{"formula": "As8 Cd3 Hg1", "sg": "C222, #21", "xc": "r²SCAN+D4", "remark": "doubtful: it includes the strain energy of another functional's geometry", "CdAs2–HgAs2 mixing energy (I4122 endmembers as reference) [meV/atom]": 3.197}